DFT results

MACE-MPA-0+D3(BJ) (machine-learned potential) predicts that the S(O) defect (site 4 of 4) in Mg1 O3 Zn2 in Pmm2 (1 out of 24) has a ΔE_sub of 2.7 eV.

LDA predicts that the Bi(S) defect (site 1 of 3) in S3 Se5 Sn4 in Pm (1 out of 6) (remark: doubtful: it includes the strain energy of another functional's geometry) has a ΔE_sub of 1.3 eV.

PBEsol predicts that Hf substituting for Ta in Ta2O5 in Cmmm (1 in 8) (remark: doubtful) has a ΔE_sub of 0.3 eV.

PBEsol gives the Ta(Mo) defect in Ge1 Mo1 Si1 in I4mm (1 out of 9) a ΔE_sub of 0.2 eV.

PET-MAD-S 1.6+D3(BJ) (machine-learned potential) gives the Zn(Ga) defect (site 2 of 5) in Al2 As7 Ga5 in Cm (1 out of 15) a ΔE_sub of 0.6 eV.

PBEsol gives W substituting for Ta in Ta2S5 in Pmmn (1 in 8) a ΔE_sub of 1.5 eV.

LDA predicts that the Sb(S) defect in Cd3 S1 Se2 in P-3m1 (1 out of 4) has a ΔE_sub of 1.9 eV.

PBEsol predicts that the Ta(Zr) defect in N5 Ti3 Zr2 in R-3m (1 out of 8) has a ΔE_sub of 1.4 eV.